Compound  Symmetry  System  Method  Remark  Result  expt.
MgZn2Sn2Se5  R3m  -  HSE06  -  N(E) within ~0.2 eV of EF 0.048 states/eV per atom  -
Au2HgSnS3Te  Cm  -  HSE06  doubtful  calculated bandgap energy 0.4 eV  -
SiP  R-3m  -  r2SCAN+rVV10  -  heat of formation -0.2 eV/atom  SiP (Cmc21): formation enthalpy -61.9 kJ/mol (298 K)
Al2NbHf3  P-3m1  -  PBEsol  -  electrical resistivity at 300 K 93 μΩ cm  -
In8P7As  P3m1  -  PET-OMat-S (machine-learned potential)  -  incompressibility 56 GPa  -
MgCaTe2  R-3m  -2.4% isotropic strain within the (0001) plane  HSE06  -  calculated bandgap energy 2.2 eV  -
Th2N2BrCl  P4mm  -  LDA (VWN)  -  calculated bandgap energy 2.4 eV  -
Pd2Nb  Immm  -  r2SCAN  without LO-TO splitting  highest-frequency Γ mode without LO–TO splitting 195 cm⁻¹  -